Formula & System & Theory & Remark & 0/-1 trap level above the Si$_{0.5}$Ge$_{0.5}$ valence band edge [eV] \\
\hline
F added to a regular Si-Si bond near the interface of SiO$_{2}$ on unstrained Si$_{0.5}$Ge$_{0.5}$(001) & z = 0.7 Å into Si$_{0.5}$Ge$_{0.5}$, with z = 0 at interface 2 & DFT-HSE06 & one site in one model; a metastable level; the passivant doesn't stay bonded at the defect; this method missed its lab check & 0.27 \\